DFT results

Task: estimate the r2SCAN+rVV10 result for HfO2 (polar orthorhombic Pca2₁) doped with La on 6.25% of the cation sublattice and charge-balanced by vacancies on 1.56% of O sites ((111) film, biaxial strain ε = -1%, one quasi-random cation arrangement in a Hf30La2O63 cell).
Answer: d_polar, anion average, referenced to fluorite sites 0.281 Å